DFT results

TlLi2BiCl6 (space group R-3) was studied in SevenNet-0 (machine-learned potential) (remark: without LO-TO splitting), where its highest optical phonon frequency at Γ equals 250 cm^-1.
Within r2SCAN, tetragonal Hg2Mg3S3Te2 (space group I-4m2) is found to have a cell volume per atom of 27.7 Å3/atom.
Within r2SCAN, B19 PtTi (space group Pmma) (+2% (100) biaxial strain) is found to have a maximum distance from Pt to its first-shell neighbors of 2.924 Å and a (100) out-of-plane strain of -1.732 %.
Within PET-MAD-S 1.6+D3(BJ) (machine-learned potential), trigonal Cd2Mg4S3Se3 (space group P3m1) is found to have a cell volume per atom of 24.9 Å3/atom.
AuBe5-type Ni5U (+1% (001) biaxial strain) was studied in MACE-MPA-0 (machine-learned potential), where its cell volume per atom equals 13.1 Å3/atom.
orthorhombic CoGeSi (space group Pnma) (-1% uniaxial deformation along [010]) was studied in N12, where its DOS near E_F (about ±0.4 eV) equals 0.561 states/eV per atom, its strain energy per atom equals 0.659 meV per atom and its applied uniaxial stress (σ > 0 for tension) equals -1.146 GPa.
Within rVV10, monoclinic C8H2Cl4O4 (space group C2/m) (at p = 6 GPa) is found to have an average electron effective mass of 2.06 m_0.
triclinic C10H8BCl2N2 (space group P-1) was studied in HSE06+D3(BJ), where its computed electronic band gap equals 0.31 eV.